Calculated properties

DFT-r2SCAN gives Mg3In4 intermetallic (Cmmm, no. 65) a mean Bader basin volume (Mg) of 8.0 Å³ and a mean Bader basin volume (In) of 34.7 Å³.

DFT-r2SCAN gives YIrSn intermetallic (P-62m, no. 189) a reflectance (450 nm) of 49 %, a reflectance (550 nm) of 44 %, a reflectance (633 nm) of 41 % and a reflectance (650 nm) of 42 %.

DFT-r2SCAN gives Zr2Pd2Au intermetallic (Cmcm, no. 63) a mean Bader charge (Zr) of 1.72 e, a mean Bader charge (Pd) of -0.97 e and a mean Bader charge (Au) of -1.50 e.

DFT-r2SCAN predicts that Li2AgSn intermetallic (Fm-3m, no. 225) has a bulk modulus of 46 GPa.

DFT-r2SCAN predicts that La3Ag4Sn2 intermetallic (C2/m, no. 12) has an electrons per atom (filled shells, La 5d) of 2.1, a band centre from the Fermi level (filled shells, La 5d) of -2.08 eV, an electrons per atom (filled shells, La 4f) of 0.2, a band centre from the Fermi level (filled shells, La 4f) of -1.40 eV, an electrons per atom (filled shells, Ag 4d) of 9.8 and a band centre from the Fermi level (filled shells, Ag 4d) of -4.91 eV.

DFT-r2SCAN predicts that ordered Mg1.5Zn0.5Sn (Ibam, no. 72) has a nearest neighbours (Zn–Sn) of 2.83 Å and a nearest neighbours (Mg–Sn) of 2.88 Å.

r²SCAN+U predicts that AgZnFeF6 (silver zinc iron fluoride) (P-31c, no. 163) has an energy above hull of 31 meV/atom and a density of 4.60 g/cm³.

r²SCAN+U predicts that V2O3F (Amm2) has a hole mass (along b) of 1.7 m_e, a hole mass (along c) of 1.7 m_e and a hole mass (along a) of 5.5 m_e.

r²SCAN+rVV10 gives SrGa2Se4 (I422) an energy above hull of 20 meV/atom, a cohesive energy of 3.90 eV/atom and a density of 4.88 g/cm³.

DFT-r2SCAN predicts that TiPdAuZn intermetallic (F-43m, no. 216) has a permittivity at 633 nm (ε1) of 1.7 and a permittivity at 633 nm (ε2) of 13.

r²SCAN+rVV10 gives C13H8Br2ClN3O2 (P-1, no. 2) a formation energy of -0.09 eV per atom.

DFT-r2SCAN gives BaMgAl intermetallic (C2/m, no. 12) a quadrupole coupling size (Mg) of 3.44 MHz, a highest NQR line (Mg) of 0.912 MHz, a field gradient Vzz (Al) of -0.90 ×10²¹ V/m², a field gradient's asymmetry (Al) of 0.73, a quadrupole coupling size (Al) of 3.19 MHz and a highest NQR line (Al) of 0.882 MHz.

r²SCAN+rVV10 gives Cs3CeBi2S6 (cesium cerium bismuth sulfide) (C2/m, no. 12) a calculated least direct gap of 0.89 eV and a calculated band gap with spin-orbit coupling of 0.30 eV.

DFT-r2SCAN predicts that Ce2Fe2O5S2 (I4/mmm) has a Neel temperature of 463 K, a mean field temperature of 1530 K, a Curie Weiss temperature of -1680 K, a magnon bandwidth of 155 meV and a fastest magnon speed of 40 km/s.

r²SCAN+rVV10 gives ytterbium(II) bromide (Pbcn, no. 60) a shear modulus of 11.2 GPa, a Young's modulus of 29.8 GPa, a Poisson ratio of 0.33, a density of 5.81 g/cm³, a hydrostatic bulk modulus of 29.8 GPa and a universal anisotropy index of 0.44.

DFT-HSE06 gives RbBaCrF6 (rubidium barium chromium fluoride) (Imma, no. 74) a calculated least direct gap of 4.67 eV.

DFT-r2SCAN gives SrPtIn5 (P4/mmm) (remark: metallic, and in good metals electrons carry most of the heat) a bulk over shear modulus of 1.94, a longitudinal sound speed of 3.45 km/s, a transverse sound speed of 1.91 km/s, a mean sound speed of 2.13 km/s, a Debye temperature of 217 K and a minimum lattice thermal conductivity of 0.47 W/(m K).

DFT-r2SCAN predicts that CaIr2Al5 intermetallic (Immm, no. 71) has a colour CIELAB (L*) of 77, a colour CIELAB (a*) of 4, a colour CIELAB (b*) of 3 and a colour CIELAB (C*) of 5.

DFT-r2SCAN predicts that WMoCr intermetallic (P3m1, no. 156) has a colour CIELAB (L*) of 81, a colour CIELAB (a*) of -1, a colour CIELAB (b*) of 0.00 and a colour CIELAB (C*) of 1.

r²SCAN+rVV10 gives Ag2ReBr6 (silver rhenium bromide) (R-3, no. 148) a calculated band gap of 1.39 eV.

DFT-r2SCAN gives La5GaSn2 intermetallic (I4/mcm, no. 140) a states at the Fermi level per eV per atom of its element (La 5d) of 0.95, a states at the Fermi level per eV per atom of its element (La 4f) of 0.076, a states at the Fermi level per eV per atom of its element (Ga 4s) of 0.019, a states at the Fermi level per eV per atom of its element (Ga 4p) of 0.30, a states at the Fermi level per eV per atom of its element (Sn 5s) of 0.017 and a states at the Fermi level per eV per atom of its element (Sn 5p) of 0.19.

r²SCAN+U+rVV10 predicts that KAg2VBr6 (potassium silver vanadium bromide) (P1, no. 1) has a magnetisation of 0.083 T.

r²SCAN+rVV10 predicts that CsNaRuBr6 (cesium sodium ruthenium bromide) (C2, no. 5) has an electron mass (along a) of 16 m_e.

DFT-r2SCAN gives BaCaAgF7 (barium calcium silver fluoride) (P21/c, no. 14) a largest spin moment within a sphere of 0.94 μB and a best other order less best altermagnet of -7.9 meV per magnetic atom.